Calculated properties

With HSE06 on r²SCAN+rVV10 geometries, we obtain for a free-standing (101) film of 8 cation layers cut from polar orthorhombic (Pca21) ZrO2 (polar axis c, at -3% biaxial strain, with 1 × (OH⁻ added on the positive face and H⁺ added on the negative face) per 35 Å² cell) (remark: this method missed its lab check; sensitive to the arrangement of H; the k-mesh can miss a band edge) a depth of the bulk valence band maximum below the vacuum level of the positive polar face of 7.02 eV and an ionization energy from the bulk VBM at the negative polar surface of 7.04 eV.
With r²SCAN+rVV10//rev-vdW-DF2, we obtain for SiH₃OH(a) → SiH₃(a) + OH(a) on the (110) face of CsCl-prototype RuSi terminated by both Ru and Si (remark: the same calculation in rev-vdW-DF2 missed its lab check; it probably has a faster way to split) an activation barrier relative to the adsorbed reactant of 1.02 eV and an apparent activation barrier, referenced to the gas-phase reactant of -0.98 eV.